Computed values

P on Si's site next to P on Si's site in beta-Si3N4 [P63/m] (charge 0) was studied in r2SCAN meta-GGA (remark: such values missed their lab check), where its average change in silicon 2p binding energy from its perfect-crystal value for 2 atoms 3.1 Å from the defect center (initial-state approximation) equals -0.02 eV, its N 1s initial-state CLS (binding-energy scale, perfect-crystal reference) of one atom at a distance of 3.5 Å from the defect centre equals 0.02 eV, its average change in silicon 2p binding energy from its perfect-crystal value for 2 atoms 3.6 Å from the defect center (initial-state approximation) equals -0.04 eV, its average change in nitrogen 1s binding energy from its perfect-crystal value for 2 atoms 3.7 Å from the defect center (initial-state approximation) equals 0.59 eV and its N 1s initial-state CLS (binding-energy scale, perfect-crystal reference) of one atom at a distance of 4.2 Å from the defect centre equals -0.37 eV.
F_{O}–v_{N} in Si2N2O [Cmc2_1, #36] (in the q = -2 charge state) was studied in r2SCAN meta-GGA (remark: such values missed their lab check; the frozen core may make Si's shifts 10 to 20% too large), where its Si 2p initial-state CLS (binding-energy scale, perfect-crystal reference) of one atom at a distance of 0.3 Å from the defect centre equals -2.11 eV, its Si 2p initial-state CLS (binding-energy scale, perfect-crystal reference) of one atom at a distance of 2.2 Å from the defect centre equals -2.19 eV, its Si 2p initial-state CLS (binding-energy scale, perfect-crystal reference) of one atom at a distance of 2.4 Å from the defect centre equals -1.63 eV, its Si 2p initial-state CLS (binding-energy scale, perfect-crystal reference) of one atom at a distance of 3.1 Å from the defect centre equals -1.66 eV, its Si 2p initial-state CLS (binding-energy scale, perfect-crystal reference) of one atom at a distance of 3.3 Å from the defect centre equals -1.42 eV and its Si 2p initial-state CLS (binding-energy scale, perfect-crystal reference) of one atom at a distance of 3.6 Å from the defect centre equals -1.68 eV.
Within r2SCAN meta-GGA, Au_{Si}–O_{i} in diamond cubic Si (in the q = -1 charge state) (remark: such values missed their lab check; one k-point can split like atoms by about 0.3 eV; the frozen core may make Si's shifts 10 to 20% too large) is found to have a Si 2p initial-state CLS (binding-energy scale, perfect-crystal reference) of one atom at a distance of 1.4 Å from the defect centre of 0.48 eV, an average change in silicon 2p binding energy from its perfect-crystal value for 2 atoms 2.8 Å from the defect center (initial-state approximation) of -0.83 eV, a Si 2p initial-state CLS (binding-energy scale, perfect-crystal reference) of one atom at a distance of 2.9 Å from the defect centre of 0.20 eV, an average change in silicon 2p binding energy from its perfect-crystal value for 2 atoms 3.3 Å from the defect center (initial-state approximation) of -0.39 eV, a Si 2p initial-state CLS (binding-energy scale, perfect-crystal reference) of one atom at a distance of 3.4 Å from the defect centre of -0.13 eV and an average change in silicon 2p binding energy from its perfect-crystal value for 2 atoms 3.8 Å from the defect center (initial-state approximation) of -0.41 eV.
Within r2SCAN meta-GGA, the point defect As_{Si} in 4H-SiC [P6_3mc, #186] (4H host, defect of charge +1 at the Si site having 4 C atoms between 1.88 and 1.89 Å away) (remark: such values missed their lab check; the frozen core may make Si's shifts 10 to 20% too large) is found to have an average change in silicon 2p binding energy from its perfect-crystal value for 11 atoms 3.1 Å from the defect center (initial-state approximation) of 0.44 eV.
Within r2SCAN meta-GGA, C_{O}–Na_{i} in quartz (SiO2) [P3_221, #154] (in the q = -1 charge state) (remark: such values missed their lab check) is found to have a Si 2p initial-state CLS (binding-energy scale, perfect-crystal reference) of one atom at a distance of 0.7 Å from the defect centre of -1.74 eV, an O 1s initial-state CLS (binding-energy scale, perfect-crystal reference) of one atom at a distance of 1.2 Å from the defect centre of -1.01 eV, an O 1s initial-state CLS (binding-energy scale, perfect-crystal reference) of one atom at a distance of 1.5 Å from the defect centre of -1.02 eV, an O 1s initial-state CLS (binding-energy scale, perfect-crystal reference) of one atom at a distance of 1.9 Å from the defect centre of -1.36 eV, an O 1s initial-state CLS (binding-energy scale, perfect-crystal reference) of one atom at a distance of 2.9 Å from the defect centre of -3.89 eV and an O 1s initial-state CLS (binding-energy scale, perfect-crystal reference) of one atom at a distance of 3.2 Å from the defect centre of -0.31 eV.
Within r2SCAN meta-GGA, Zn on Hf's site in HfSiO4 [I41/amd] (charge -2) (remark: such values missed their lab check; the frozen core may make Si's shifts 10 to 20% too large) is found to have an average change in silicon 2p binding energy from its perfect-crystal value for 2 atoms 3.0 Å from the defect center (initial-state approximation) of -0.98 eV and a Si 2p initial-state CLS (binding-energy scale, perfect-crystal reference) of one atom at a distance of 3.6 Å from the defect centre of -0.71 eV.
Within r2SCAN meta-GGA, Hf on Si's site in zinc-blende SiGe [F-43m] (an ordered alloy, charge 0) (remark: such values missed their lab check; one k-point can split like atoms by about 0.3 eV; the frozen core may make Si's shifts 10 to 20% too large) is found to have an average change in silicon 2p binding energy from its perfect-crystal value for 11 atoms 4.0 Å from the defect center (initial-state approximation) of 0.04 eV.